DFT results

r2SCAN meta-GGA gives Y2V4Al3C3 (C2/c) a computed bandgap energy of 0.00 eV. HSE06 hybrid DFT predicts that lithium aluminum disulfide (Pna21) has a computed bandgap energy of 5.32 eV. GW (G0W0 from r²SCAN) predicts that Bi2SeS2 (R-3m) has a computed bandgap energy of 1.35 eV. HSE06 hybrid DFT gives Rb2LiAg3F12 (R-3) a computed bandgap energy of 3.66 eV.